First-principles data

With HSE06 on r2SCAN geometries, we obtain for an O atom (bonded to 2 In and 2 Zn at 1.89 to 2.38 Å) in low-density amorphous structure of InGaZnO4 at 5.24 grams per cubic centimetre (quenched structure 3, no defects) (remark: such values missed their lab check; a learned potential made the glass) an electric quadrupole coupling constant C_Q of the O-17 nucleus of -2.19 MHz.

With r2SCAN meta-GGA, we obtain for an O atom (bonded to 1 In, 1 Ga and 1 Zn; 3.14 Å from the defect) at an O vacancy holding one H (charge +1; as H on metal; the missing O was bonded to 1 In and 2 Ga; nearest metals Ga at 1.9 Å, Ga at 1.9 Å, In at 2.7 Å, Zn at 3.4 Å and In at 3.5 Å) in amorphous In-Ga-Zn-O (In:Ga:Zn = 1:3:2) (remark: such values missed their lab check; a learned potential made the glass) an electric quadrupole coupling constant C_Q of the O-17 nucleus of 5.62 MHz and an EFG asymmetry parameter η of 0.19.

With r2SCAN with semicore states, we obtain for an O atom (bonded to 4 In at 2.14 to 2.24 Å) in amorphous In2O3 (defect-free, quenched sample 1) (remark: such values missed their lab check; a learned potential made the glass) an electric quadrupole coupling constant C_Q of the O-17 nucleus of -1.71 MHz.